Simulation summary

Calculations on a complex of a Ti atom occupying a Hf lattice site and an In atom occupying a Hf lattice site in monoclinic HfO2 (charge -1, atom: Ti with 7 O at 1.83 to 2.40 Å, part of the defect) with r2SCAN ΔSCF (remark: such values missed their lab check, which had only other elements) yield a Ti 2p core-level shift with respect to Ti_Hf in the 0 charge state of -0.31 eV, an initial-state term of ΔE_B(Ti 2p) (reference: Ti on the Hf site, defect charge 0) of -0.38 eV and a final-state relaxation contribution to the Ti 2p BE shift (reference: Ti on the Hf sublattice at charge 0) of 0.07 eV.